wurtzite AlN alloyed with Mg and Zr at 8.33% and 8.33% of the cation sites, respectively, film orientation (0001), -3% biaxial strain, Al40Mg4Zr4N48 simulation cell, one quasi-random structure by r²SCAN+rVV10 (remark: not checked against measurements) -> static permittivity perpendicular to c (at fixed strain) 8.32, static permittivity along c (at fixed strain) 10.30
2H-Se2W, Si atom occupying a Se lattice site by DD-RSH-CAM (remark: a charge may not be stable) -> lowest stable charge -2 e